the transition state of the gas-phase ligand exchange Ni(CH2CHCH2)Cp + SiCl4 → NiCpCl + SiCl3CH2CHCH2, singlet path
functional: ωB97X-D3(BJ)
Ni-C distance (breaking bond): 2.11 Å
Ni-C Mayer bond order (breaking bond): 0.46
Si-Cl distance (breaking bond): 3.07 Å
Si-Cl Mayer bond order (breaking bond): 0.08
Ni-Cl distance (forming bond): 2.16 Å
Ni-Cl Mayer bond order (forming bond): 0.89